DFT results

At the r²SCAN, from the optical spectrum level, ScAg3 (I4/mmm, No. 139) (wavelength: 633, thickness: 10) shows a Drude plasma frequency of 4.63 eV.

At the r²SCAN, from the optical spectrum level, TiVC (I-42d, No. 122) shows a Drude plasma frequency of 2.85 eV.

According to r²SCAN, from the optical spectrum, Sc2Ta2C3N (R-3m, No. 166) has a Drude plasma frequency of 4.02 eV.

At the r²SCAN, from the optical spectrum level, Sc4CO3 (Pm-3m, No. 221) shows a Drude plasma frequency of 5.03 eV.

According to r²SCAN, from the optical spectrum, AlReO4 (Cmmm, No. 65) has a Drude plasma frequency of 1.05 eV.

According to r²SCAN, from the optical spectrum, Li2MgGa (R-3m, No. 166) has a Drude plasma frequency of 5.64 eV.

At the r²SCAN, from the optical spectrum level, Sr3LaNi4H12 (Im-3m, No. 229) shows a Drude plasma frequency of 4.19 eV.

At the r²SCAN+rVV10, from the optical spectrum level, Ba6SrBi3F8 (P4/mmm, No. 123) shows a Drude plasma frequency of 3.57 eV.

According to r²SCAN, from the optical spectrum, BaZnSbP (P4/nmm, No. 129) has a Drude plasma frequency of 4.54 eV.

At the r²SCAN, from the optical spectrum level, Li2CdAl (F-43m, No. 216) shows a Drude plasma frequency of 6.89 eV.

According to r²SCAN, from the optical spectrum, Li5Ti8O16 (P1) has a Drude plasma frequency of 1.78 eV.

According to r²SCAN, from the optical spectrum, Ba5Bi6O18 (P321, No. 150) has a Drude plasma frequency of 3.60 eV.

At the r²SCAN, from the optical spectrum level, Ba3Hg5 (P63/mcm, No. 193) shows a Drude plasma frequency of 2.64 eV.

According to r²SCAN, from the optical spectrum, Cs2Ba3O (Pmmn, No. 59) has a Drude plasma frequency of 2.04 eV.

According to r²SCAN, from the optical spectrum, Sc6Sb2SeBr6 (P-31m) has a Drude plasma frequency of 2.31 eV.

According to r²SCAN, from the optical spectrum, DyNi4Cd (F-43m) has a Drude plasma frequency of 3.42 eV.

At the r²SCAN, from the optical spectrum level, Ba6Bi3O2 (I4/mmm, No. 139) shows a Drude plasma frequency of 1.60 eV.

At the r²SCAN, from the optical spectrum level, CaGeSi (P-6m2, No. 187) shows a Drude plasma frequency of 6.10 eV.

According to r²SCAN, from the optical spectrum, La2Sc3S6 (C2/m, No. 12) has a Drude plasma frequency of 3.87 eV.

According to r²SCAN, from the optical spectrum, Ta3WS8 (Imm2, No. 44) has a Drude plasma frequency of 2.56 eV.

At the r²SCAN, from the optical spectrum level, BiPd3Te2 (P63/mmc, No. 194) (wavelength: 1000, thickness: 10) shows a Drude plasma frequency of 5.11 eV.

According to r²SCAN, from the optical spectrum, Y5N3S2 (R-3m, No. 166) has a Drude plasma frequency of 4.08 eV.

According to r²SCAN, from the optical spectrum, LiMg4Cd2Ga (I4/mcm, No. 140) has a Drude plasma frequency of 5.53 eV.

According to r²SCAN, from the optical spectrum, Ti5Ge2N8 (R-3m, No. 166) has a Drude plasma frequency of 3.90 eV.

At the r²SCAN+rVV10, from the optical spectrum level, LiBaTe2 (P4/nmm, No. 129) shows a Drude plasma frequency of 4.27 eV.

At the r²SCAN, from the optical spectrum level, TaTc (Pm-3m, No. 221) shows a Drude plasma frequency of 5.40 eV.

According to r²SCAN, from the optical spectrum, HfAl3C3 (P63/mmc, No. 194) has a Drude plasma frequency of 4.48 eV.

At the r²SCAN+rVV10, from the optical spectrum level, Ni2RhIr2 (Cm) shows a Drude plasma frequency of 5.12 eV.

According to r²SCAN, from the optical spectrum, LiZr4N5 (I4/m, No. 87) has a Drude plasma frequency of 5.01 eV.

At the r²SCAN+rVV10, from the optical spectrum level, HgTe2 (P-4m2) shows a Drude plasma frequency of 5.49 eV.

At the r²SCAN, from the optical spectrum level, MoO2F (Imma, No. 74) shows a Drude plasma frequency of 4.80 eV.

At the r²SCAN+rVV10, from the optical spectrum level, RhO2 (Pbcn, No. 60) shows a Drude plasma frequency of 1.53 eV.